Simulation summary

compound; space group; system; functional; remark; result
H_i point defect near the interface of a-Al2O3 on a-InGa3Zn2O8; -; depth of 0.6 Å in amorphous InGa3Zn2O8 from interface 1, 1 O neighbor(s) in charge state +1, 1 Zn neighbor(s) in charge state -1, EF = E_VBM of a-InGa3Zn2O8, referenced to molecular H2; r2SCAN; "one site in one model; its depth differs with its charge; not checked against measurements"; formation energy of the +1 charge state -2.37 eV
gas-phase reaction Ga(NH2)2(NMe2) → Ga(NH2)2 + NMe2; -; -; CCSD(T)//PBE0-D3(BJ); not checked against measurements; ΔH_diss(298 K) of the bond 326.9 kJ mol⁻¹
the reaction CHCHCH(O)CHCCC* + O* → CCHCH(O)CHCCC* + OH* on Ru(10-11); -; -; optB88-vdW//rev-vdW-DF2; not checked against measurements; reaction energy for separately adsorbed reactants and products -0.11 eV
SiO2 on Si0.75Ge0.25(001) strained to Si; -; Si dangling bond (backed by two Si and one Ge, a model of the Pb1 centre) near the interface, 1.0 Å into the Si0.75Ge0.25 from interface 1, total charge 0, reaction: Si• + H2O → Si-OH + H; r2SCAN+rVV10; "one path at one site in one model; the released atom ends up bonded, not free; an end point may not be fully relaxed; not checked against measurements"; "forward reaction barrier 1.91 eV; reverse barrier 1.88 eV; ΔE = E_final − E_initial 0.03 eV"
Mo3Al; Pm-3n; Mg(Mo); PBEsol; not checked against measurements; "defect formation energy relative to the lowest-energy Mg site at the Mo-rich limit where a native defect becomes spontaneous 1.93 eV; defect formation energy relative to the lowest-energy Mg site at the Al-rich limit where a native defect becomes spontaneous 0.00 eV; formation energy above that of the most favorable Mg site, for chemical potentials at the middle of their allowed range 0.57 eV"
the gas-phase dissociative electron attachment e⁻ + C3F8 → C2F5⁻ + CF3; -; parent molecule: octafluoropropane; ωB97M-V//ωB97X-D3(BJ); not checked against measurements; thermochemical onset at 0 K 2.07 eV
unsupported 12-cation-layer (001) slab cleaved from ferroelectric o-ZrO2 (Pca21); -; polar axis along c, 1×2 supercell, 1 O²⁻ transferred from the negative to the positive surface per 53 Å²; one-shot HSE06 on r2SCAN+rVV10 orbitals and geometries; "not checked against measurements; the k-mesh can miss a band edge"; "E_vac − E_CBM(bulk) at the positive polar face 2.58 eV; electron affinity (EA) based on the bulk conduction band edge, on the face with negative polarisation charge 2.80 eV"
the gas-phase dissociative electron attachment e⁻ + BHMe2 → BMe2⁻ + H; -; -; CCSD(T)//ωB97X-D3(BJ); not checked against measurements; thermochemical onset at 0 K 4.26 eV